- wurtzite boron nitride, under 5 GPa pressure: DFT (PBEsol) unit-cell edge length a 2.531 Å, unit cell dimension c 4.188 Å, theoretical density 3.546 g/cm³, average nearest-neighbor distance ⟨dNN⟩ 1.553 Å, shortest B–neighbor distance in the first coordination shell 1.553 Å, d_max from B to its first coordination shell 1.568 Å; vs experimental value: BN (wurtzite, P63mc) at ambient pressure: a = 2.55 Å (300 K), density = 3.49 g/cm³ (calculated from X-ray data)